Simulation summary

According to SevenNet-0 (machine-learned potential), NbCoPb (#189) has an elastic stiffness c11 of 126.2 GPa, an elastic stiffness c12 of 169.1 GPa, an elastic stiffness c13 of 123.8 GPa, an elastic stiffness c33 of 161.5 GPa and an elastic stiffness c44 of 53.68 GPa.
According to SevenNet-0 (machine-learned potential), TiRuCN (#160) has an elastic stiffness c11 of 346.4 GPa, an elastic stiffness c12 of 342.8 GPa, an elastic stiffness c13 of 208.2 GPa, an elastic stiffness c33 of 307.5 GPa and an elastic stiffness c44 of -429.4 GPa.
At the DFT (PBEsol) level, Ir2RhCo4Ni (P4/mmm) shows an elastic stiffness c11 of 383.2 GPa, an elastic stiffness c12 of 164.1 GPa, an elastic stiffness c13 of 178.7 GPa, an elastic stiffness c33 of 381.6 GPa, an elastic stiffness c44 of 198.6 GPa and a VRH Poisson's ratio of 0.240.
According to MACE-MPA-0 (machine-learned potential), TiPd₃SiGe (#187) has an elastic stiffness c11 of -123.3 GPa, an elastic stiffness c12 of 486.3 GPa, an elastic stiffness c13 of 89.18 GPa, an elastic stiffness c33 of 247.9 GPa and an elastic stiffness c44 of -5.13 GPa.